Calculated properties

According to r2SCAN+rVV10, CoCp(CO)2 adsorbed on bare Co(0001) (adsorbed as the whole molecule, 1.19 per square nanometre) (remark: this method missed its lab check) has an energy of adsorption, negative when adsorption is favorable of -2.78 eV.
At the r²SCAN level, an N vacancy near the interface of Si4O5N2 on Si(001) (1.0 Å into the amorphous Si4O5N2 from interface 2, at a site bonded to 3 Si) (remark: one site in one model; the defect moves or rebonds away from this site; the same calculation in HSE06 missed its lab check) shows an effective correlation energy U_eff at charge state 0 of 0.78 eV.
At the PBEsol ΔSCF on r2SCAN geometries level, a W atom (bonded to 1 O at 2.04 Å and 10 W at 2.62 to 3.27 Å; bonded to the added O; 2.2 Å into the electrode from the electrode's outer plane) at interstitial O (3.3 Å into the electrode from the electrode's outer plane) in a stack of W(110)/a-Al₂O₃/W(110) stack with 6.2 extra O atoms per nm² (remark: atoms' shifts narrowly missed their lab check; one small model of the interface; the stack has a lower, rebuilt form) shows a W 4f binding energy shift with respect to the same atom without the defect of 0.16 eV, an initial-state part of the defect-induced W 4f BE shift (same atom, with vs. without the defect) of 0.24 eV and a W 4f ΔBE, final-state part (with defect minus without, same atom) of -0.08 eV.
At the r2SCAN ΔSCF on r2SCAN+rVV10 geometries level, a surface O atom (bonded to 2 Ga and Zn; 3.1 Å below the surface's top heavy atom) of bare amorphous InGaZnO4 (remark: its lab check passed, but had no case like this; one small patch, and a learned potential made the glass) shows an O 1s binding energy (referenced to the vacuum level, calibrated to one measured line) of 536.43 eV, an O 1s CLS relative to the substrate component of 0.40 eV, an initial-state part of BE(O 1s) − BE(substrate O 1s) of 0.19 eV and a final-state term of ΔEB(O 1s) relative to the substrate peak of 0.21 eV.
At the r2SCAN with HSE06 band edges + a polaron self-interaction correction level, a substitutional Zn impurity at the Hf site (Zn_Hf) in hafnon (HfSiO₄) (remark: a charge may not be stable; the host's gap may be too narrow; the carriers probably lie mostly on the host's atoms) shows a charge-state transition level (-/2-) referenced to the VBM of 1.58 eV and a charge-state transition level (-/2-) under the CBM of 5.66 eV.
At the PBEsol on HSE06 geometries level, interstitial H (charge -1; 8.2 Å into the Si from the interface; nearest its centre are H at 0.0 Å, Si at 1.7 Å and Si at 2.4 Å) in a stack of SiO₂/Si(110) interface (remark: atoms' shifts narrowly missed their lab check; one small model of the interface) shows a defect-induced initial-state Si 2p core-level shift for one atom 1.7 Å from the defect center of -0.45 eV, a defect-induced initial-state Si 2p core-level shift for one atom 2.4 Å from the defect center of -0.33 eV, a defect-induced ΔEB(Si 2p) (initial state, averaged over 2 atoms 2.5 Å from the defect center) of -0.32 eV, a defect-induced ΔEB(Si 2p) (initial state, averaged over 3 atoms 2.6 Å from the defect center) of -0.44 eV, a defect-induced ΔEB(Si 2p) (initial state, averaged over 3 atoms 2.9 Å from the defect center) of -0.26 eV and a defect-induced initial-state Si 2p core-level shift for one atom 4.2 Å from the defect center of -0.56 eV.
At the r2SCAN+rVV10 level, a freestanding (111)-oriented ZrO₂ thin film 5 cation layers thick, cut from the ferroelectric orthorhombic Pca2_1 phase (c as the polar axis, uptake of 5 H₂O per surface in a 46 Å² cell) (remark: not checked against measurements) shows an average M–(μ_2-OH) bond length at the P− surface of 2.16 Å, a mean Bader charge on OH bonded to 2 cations at the negative polar face of -0.69 e, a mean Bader charge of H2O bound to no cations (at the polarization's negative face) of 0.00 e, a mean metal–H₂O distance for H₂O bonded to 1 metal atom at the negative polar face of 2.36 Å and an average Bader charge qB of H₂O attached to 1 cation on the negatively polarised face of 0.01 e.
At the r2SCAN on r2SCAN+rVV10 geometries level, a C atom (in C10H9Ru; bonded to H, 2 C and Ru; one of 7 alike) of the adsorbed product of the step RuCp2 → C10H9Ru* + H* (RuCp2 dissociates at a C-H bond of a ring) on pristine Ru(0001) (surface concentration Γ = 0.99 nm⁻²) (remark: the product may have lower forms) shows a ground-state q_Bader(C) of -0.09 e and a range (max − min) of C 1s shifts over like atoms in the initial-state approximation of 0.24 eV.
According to ωB97M-V//ωB97X-D3(BJ), the gas-phase DEA channel Zn(SiH₃)₂ + e⁻ → Zn(SiH₃)⁻ + SiH₃ (remark: not checked against measurements) has a 0 K thermochemical limit for the reaction of 1.58 eV.
According to rev-vdW-DF2, Cu(P(CH₃)₃) on the Cu(111) surface has a Bader net charge Q_ads of 0.31 e, a ΔΦ (after minus before adsorption) at one adsorbate per 0.9 nm² of -1.71 eV and a highest-frequency harmonic mode of the adsorbate of 3040 cm⁻¹.
At the transition-state theory on r2SCAN+rVV10 level, the reaction O-H* + Hf(OiPr)4 → O-Hf(OiPr)3* + iPrOH (Hf(OiPr)4 = tetraisopropoxohafnium) on amorphous SiO2 with 4.1 OH per nm² (1.45 nm² cell, gas at 10 Pa) (remark: this method missed its lab check on sticking probabilities; a lower path may exist; one patch of a glass that a learned potential made; the slab has a lower form) shows an Arrhenius activation energy for reaction from the adsorbed state (250 °C) of 0.33 eV, a log10(ν / s⁻¹) of the reaction out of the adsorbed state at 250 °C of 12.2, a lg(k/s⁻¹) for the reaction starting from the adsorbed state, 250 °C of 9.0, a log10 of the reverse rate constant in s⁻¹ at 250 °C of 5.2 and a base-10 logarithm of the reactive sticking coefficient, 250 °C of 0.0.
At the r²SCAN level, an In atom (with a share of the trapped electrons; neighbours O at 2.14, 2.15, 2.17, 2.18 and 2.27 Å; nearest metal In at 3.12 Å; 2.39 Å from the defect) at an O vacancy (charge 0; the missing O was bonded to 3 In; nearest metals In at 1.9 Å, In at 2.4 Å, In at 3.1 Å, In at 3.7 Å and In at 3.8 Å) in amorphous In₂O₃ (remark: such values missed their lab check, which had only other elements; a learned potential made the glass; the structure isn't a minimum in HSE06; it may ionize in a larger cell; includes a lasting rearrangement of the glass) shows a ¹¹⁵In NMR quadrupolar coupling parameter C_Q of 180 MHz and an electric field gradient asymmetry parameter of 0.84.